The reaction C3H9Si* + H2O → C3H10OSi + H* at a full inhibitor layer of (dimethylamino)trimethylsilane (bound by SiMe3(NMe2) + H* → SiC3H9* + C2H7N; 2.7 per nm²) on a-Al2O3 (7.2 OH/nm²) (1.11 nm² of surface per supercell) was studied in r²SCAN+rVV10 (remark: one patch of a glass that a learned potential made; the slab has a lower form), where its dTS(Si–O) of the bond formed in the reaction equals 2.13 angstrom, its H-O distance at the transition state (a bond that the reaction forms, shorter of two) equals 0.99 Å, its H-O distance at the transition state (a bond that the reaction forms, longer of two) equals 1.10 Å, its O-H interatomic distance at the TS geometry (shorter of two bonds broken in the reaction) equals 1.33 angstrom, its oxygen–hydrogen distance in the transition state for the longer of the two such bonds broken in the reaction equals 1.85 angstrom and its Si–O separation at the saddle point for the bond that breaks equals 1.81 angstrom.

Within r²SCAN+rVV10, the etch step (*O)3Si(OH) + H3PO4(g) → (*O)2Si(OH)(OPO(OH)2) + *OH (H3PO4 breaking the Si-O back bond) on α-cristobalite SiO2(101) slab terminated by 4.9 single Si–OH groups per nm² of surface (simulation box with 1.63 nm² in-plane area) is found to have a Si-O distance at the transition state (a bond that the reaction forms) of 1.71 Å, a O-H distance at the transition state (a bond that the reaction forms) of 0.99 Å, an oxygen–hydrogen separation in the transition state for the bond that breaks of 1.67 angstrom and a silicon–oxygen separation in the transition state for the bond that breaks of 2.28 angstrom.

The etch step (*Si)2(*SiH)Si(OH) + H2O(g) → (*Si)(*SiH)Si(OH)2 + *SiH (H2O breaking the Si-Si back bond) on half-OH, half-H terminated Si(100)-(2×1) surface (one of each per dimer, every OH on the same side of the row) (periodic surface cell, 1.18 nm² in area) was studied in r²SCAN+rVV10, where its Si-O separation at the saddle point (bond formed in the reaction) equals 1.83 angstrom, its Si-H separation at the saddle point (bond formed in the reaction) equals 2.01 angstrom, its oxygen-hydrogen distance in the transition-state geometry, for the bond that breaks equals 1.06 angstrom, its Si–Si distance at the saddle point, bond broken by the reaction equals 3.13 angstrom and its lower bound on the barrier's imaginary frequency along the reaction coordinate at the transition state equals 233 cm^-1.

The etch step (*N)Si(OH)3 + H2O(g) → *NH + Si(OH)4(g) (H2O breaking the last Si-N back bond; once the site has reacted with 2 H2O) on NH2/NH-terminated a-Si3N4 (4.3 NH2 nm⁻², 4.3 NH nm⁻²) (Si center with bond distances of 1.62, 1.64 and 1.64 Å to O and 1.75 Å to N before reaction, 1.75 Å bond cleaved, 1.16 nm² simulation cell) was studied in r²SCAN+rVV10 (remark: one patch of a glass that a learned potential made; one site of one small amorphous model; the surface is metastable, as it has a lower form), where its Si-O distance at the transition state (a bond that the reaction forms) equals 1.89 Å, its N-H distance at the transition state (a bond that the reaction forms) equals 1.35 Å, its oxygen–hydrogen separation in the transition state for the bond that breaks equals 1.17 angstrom, its silicon–nitrogen separation in the transition state for the bond that breaks equals 2.00 angstrom and its lower limit for the imaginary reaction-coordinate frequency of the activated complex equals 989 cm^-1.

The reaction Si(OH)(OtBu)3 → Si(OH)(OtBu)2* + OtBu* (Si(OH)(OtBu)3 = tris(tert-butoxy)(hydroxy)silane) on pristine W(110) (1.13 nm² of surface per supercell) was studied in r²SCAN+rVV10 (remark: crowded by its periodic images), where its Si–O separation at the saddle point for the bond that breaks equals 1.96 angstrom, its lower bound for the imaginary normal-mode frequency of the first-order saddle point equals 91 cm^-1 and its zero-point vibrational energy (ZPVE) correction to the transition-state energy vs separated reactants equals -0.13 eV.

Within r²SCAN+rVV10, the etch step (*Ge)2(*GeH)SiH + H2O(g) → (*Ge)2SiH(OH) + *GeH2 (H2O breaking the Si-Ge dimer bond) on H-terminated Si0.5Ge0.5(100)-(2×1) surface with one H per dimer atom (site with one Si atom initially bonded to one H (1.49 Å) and three Ge (2.38, 2.39, 2.44 Å), 1.22 nm² surface cell) (remark: one random arrangement of the alloy) is found to have a Si-O separation at the saddle point (bond formed in the reaction) of 1.93 angstrom, a Ge-H separation at the saddle point (bond formed in the reaction) of 2.33 angstrom, an oxygen-hydrogen distance in the transition-state geometry, for the bond that breaks of 1.00 angstrom, a silicon-germanium distance in the transition-state geometry, for the bond that breaks of 3.05 angstrom and a lower bound on the barrier's imaginary frequency along the reaction coordinate at the transition state of 195 cm^-1.